DFT results

Formula  Space group  Method  Result
YCoSi  P4/nmm  r2SCAN  B0 96 GPa
Cs2NiTe2  Cmmm  DD-r2SCANH with spin-orbit coupling  smallest vertical gap relative to the band gap Eg, both from DD-r2SCANH 0.72 eV